DFT results

* L12 TiPd3 [Pm-3m], neutral Ti-on-Pd antisite, 32-atom cell, Ti-rich: SevenNet-0 (machine-learned potential) formation energy E_f -0.87 eV
* cubic MnNi6Se8 [Fm-3m], neutral point defect Va_{Se} (6-fold site), 30-atom cell, chemical potentials of the pure elements: PBE formation energy E_f 1.58 eV
* SrAg2 [Imma], neutral Ag vacancy, 24-atom cell, Sr-rich: PBEsol formation energy E_f 0.38 eV
* rhombohedral GaBSb2 [R3m], neutral point defect Va_{Sb} (next to 1 B and 3 Ga), 28-atom cell, chemical potentials of the pure elements: LDA (remark: doubtful: it includes the strain energy of another functional's geometry) formation energy E_f 1.36 eV
* YB6 [Pm-3m], neutral B vacancy, 28-atom cell, B-rich: WC (remark: doubtful: it includes the strain energy of another functional's geometry) formation energy E_f 2.66 eV
* SnSi4C5 [I-4], neutral Sn-on-C antisite (next to 4 Si), 40-atom cell, from the pure elements: PET-OMat-S (machine-learned potential) formation energy E_f 6.27 eV
* monoclinic AlGa4PSb4 [Cm], neutral point defect F_{i}, 30-atom cell, chemical potentials of the pure elements: PBE (remark: doubtful) formation energy E_f -2.92 eV
* Ti2AlC MAX phase [P63/mmc], neutral Ti vacancy, 32-atom cell, from the pure elements: PBE formation energy E_f 5.57 eV
* MnP-type platinum silicide, neutral point defect Va_{Si}, Pt-rich limit, 32-atom supercell: PBEsol formation energy E_f -0.56 eV
* triclinic Si9Ge3N16 [P1], neutral point defect Va_{N} (site 5 of 16), 28-atom cell, chemical potentials of the pure elements: r2SCAN (remark: doubtful: it includes the strain energy of another functional's geometry) formation energy E_f 4.85 eV
* cubic germanium nitride [I-43d], neutral point defect Ge_{i}, Ge-rich limit, 28-atom supercell: rev-vdW-DF2 (remark: doubtful: it includes the strain energy of another functional's geometry) formation energy E_f 7.62 eV
* K2PtC2 [P-3m1], neutral Pt vacancy, 30-atom cell, from the pure elements: PBEsol formation energy E_f 2.02 eV